Simulation summary

## unsupported 6-cation-layer Hf₀.₅Zr₀.₅O₂ (110) slab cleaved from the tetragonal P42/nmc phase, indexed on a 3.6 × 3.6 × 5.2 Å cell, Hf and Zr in alternate planes, with 2 × (O added as a peroxide) on each face per 26 Å² cell
HSE06 on r2SCAN+rVV10 geometries results
remark: not checked against measurements; it may have no barrier to the lower form; only metastable; the k-mesh can miss a band edge
two-surface average ionization energy (IE): 8.00 eV
χ (mean of both faces): 3.31 eV